CsO3RbSn2 in R-3m, at 3 gigapascals
functional: PBEsol
lowest zone-center optical phonon frequency (negative if imaginary): 55.07 cm-1

NSnZr2 in R3m, keeping the Ti2SnN lattice
functional: OFR2
N(E) within ~0.2 eV of E_F: 0.287 states/eV per atom
mean Fermi velocity ⟨v_F⟩: 7.125 10⁵ m/s

InIrRhTi in F-43m
functional: PBEsol
mean atomic volume: 15 Å³/atom

InGa3NP2As in Pmm2, +3% biaxial strain in the (001) plane
functional: evGW0@r²SCAN
calculated band gap: 0.7 eV

ordered Sn0.5Si0.25Ge0.25O2 in I-4m2
functional: r²SCAN+D3(BJ)-ATM
electron effective mass m*: 0.25 m_e

Ni8Sn in I4/mmm, (001) in-plane biaxial strain of +1.5%
functional: HSE06
remark: doubtful: it relaxed to a cell whose proportions differ from the given one's by over 8%
magnetization M: 0.6 μ_B/atom

Ag2GeHgS2Te2 in Fmm2
functional: MS0
remark: doubtful: it includes the strain energy of another functional's geometry
E_form: -0.1 eV atom⁻¹

Ge2MgPdSr in F222
functional: r²SCAN+rVV10
N(E) within ~0.4 eV of E_F: 0.366 states/eV per atom

CuAgAl2C2O2Cl8 in P1, +1.5% uniaxial strain along [010]
functional: vdW-DF3-opt2
calculated minimum direct band gap: 3.595 eV

InSc2Zr in P4/mmm
functional: PBEsol
N(E) within ~0.2 eV of E_F: 0.964 states/eV per atom
mean Fermi velocity ⟨v_F⟩: 2.802 10⁵ m/s
isotropic shear modulus μ (Hill approximation): 44.60 GPa
aggregate Young's modulus Y (VRH): 112.1 GPa
stiffness matrix element C11: 133.4 GPa
stiffness matrix element C12: 30.44 GPa

Cd2HgSeTe2 in Imm2
functional: HSE06
mean atomic volume: 33 Å³/atom

As2SiZn in R3m, (11-20) in-plane biaxial strain of -2%
functional: SG4
N(E) within ~0.2 eV of E_F: 0.145 states/eV per atom
elastic strain energy: 5.970 meV/atom
half-trace of the in-plane stress tensor (compression negative): -2.173 GPa

Ta2Hf2Ru in I4/mmm
functional: PBEsol
remark: without LO-TO splitting
maximum zone-center phonon frequency (no LO-TO splitting): 188 cm-1

NbWRu6Si4 in I4/mmm, at 4 GPa
functional: PBEsol
mean atomic volume: 13 Å³/atom

AuIrS2 in R-3m, +2% uniaxial deformation along [0001], cell otherwise fixed
functional: r2SCAN
elastic strain energy: 7.649 meV/atom
uniaxial stress (tension positive): 6.244 GPa

chalcopyrite BCuSe2, ε_[001] = -3%, uniaxial
functional: r2SCAN
a: 5.346 Å
unit cell dimension c: 9.380 Å
calculated density: 5.755 g/cm³
mean nearest-neighbour (NN) spacing: 2.157 Å
shortest Cu–neighbor distance in the first coordination shell: 2.387 Å
maximum first-shell bond length around copper: 2.387 Å